DFT results

formula, symmetry, system, method, remark, result
kyanite (Al2SiO5), P-1, -1% biaxial strain in the (001) plane, r2SCAN meta-GGA, doubtful: a label or description may not fit the structure that was computed, "hole mass (harmonic mean over directions) 2.315 m_e; energy relative to the unstrained cell 2.614 meV/atom; mean in-plane stress, positive in tension -4.196 GPa"
tetragonal Fe₂YBaO₅, P4/mmm, -, HSE06 hybrid DFT, -, largest spin moment on one atom 3.994 μB